Computed values

ordered Ge0.25Si0.75O2 (C2) (uniaxial [100] strain of -2.4%, laterally clamped) was studied in DFT (LDA), where its harmonic mean of the directional hole effective masses equals 2.422 m₀.

Within WC, MgZn5O6 (P-3m1) (-3% uniaxial strain along [11-20], other dimensions held) is found to have a harmonic mean of the directional hole effective masses of 1.049 m₀, a strain energy of 9.290 meV/atom and a uniaxial stress (tension positive) of -10.79 GPa.

Within DFT-PBEsol, Nb2O5 (P2/m) (remark: doubtful) is found to have a harmonic mean of the directional hole effective masses of 1.938 m₀.

Na4BaS2Cl2 (P4/mmm) was studied in DFT-PBEsol, where its harmonic mean of the directional hole effective masses equals 1.281 m₀, its Hill-averaged shear modulus GH equals 7.41 GPa, its VRH-averaged elastic modulus E equals 20.03 GPa, its C11 equals 37.84 GPa and its C12 equals 15.18 GPa.